Se substituting for I (next to 2 In, 3 Rb and 1 Tl) in Rb2TlInI4 (P2/m) (1 in 16) was studied in r2SCAN+rVV10 (remark: doubtful: it includes the strain energy of another functional's geometry), where its substitution energy equals 1.69 eV.
Within rMS-RPBEl, Sc substituting for Ti in TiSn2S2Se4 (P-3m1) (1 in 4) (remark: doubtful: it includes the strain energy of another functional's geometry) is found to have a substitution energy of -0.62 eV.